First-principles data

We ran r²SCAN on GaAlIn₄P₆ in P1 (remark: doubtful: it includes the strain energy of another functional's geometry) and found that its ΔEf is -0.44 eV atom⁻¹.
We ran GGA-PBEsol on Ga₂In₂AsP₃ in Fmm2 and found that its ΔEf is -0.27 eV atom⁻¹.
We ran PET-OMat-S (machine-learned potential) on CdZnSe2 in R3m and found that its ΔEf is -0.64 eV atom⁻¹.
We ran LDA on AuAgCs₂I₃Cl₃ in Fmm2 (remark: doubtful: it includes the strain energy of another functional's geometry) and found that its ΔEf is -1.07 eV atom⁻¹.
When PbSnGe₂ in Pm is calculated with r²SCAN, the ΔEf is 0.17 eV atom⁻¹.
We ran GGA-PBEsol on PbSn₃Ge₄Si₄ in P1 and found that its ΔEf is 0.13 eV atom⁻¹.
When a 2D slab of tetragonal tin(II) oxide (1L) is calculated with r2SCAN+rVV10 (remark: doubtful: it includes the strain energy of another functional's geometry), the ΔEf is -1.38 eV atom⁻¹.
When GeSi₃ in P2/m is calculated with optB88-vdW (remark: doubtful: it includes the strain energy of another functional's geometry), the ΔEf is 0.02 eV atom⁻¹.